Computed values

With PBEsol, we obtain for iron incorporated on the gallium sublattice (4-fold site) in monoclinic Ga2Al4N3P3 (Cm) (1 in 4) (remark: doubtful) a substitutional energy of 1.5 eV.

Calculations on the neutral silicon vacancy (next to 4 Sn) in monoclinic Sn5Ge4Si3 (Pm) (24-atom cell) with r2SCAN yield an average outward breathing displacement of the defect's nearest neighbours of -0.407 Å and a max. displacement of host atoms of 1.183 Å.

With HSE06, we obtain for the (100) surface of LaZnPO (P4/nmm) (6.0 Å film) an electron affinity of 2.7 eV.

With GFN1-xTB (tight binding), we obtain for aluminum incorporated on the germanium sublattice (next to 2 C and 2 Ge) in tetragonal Ge4SiC (I-4m2) (1 in 20) a mean density of states in a window of roughly ±0.4 eV centred on E_F of 0.204 states/eV per atom.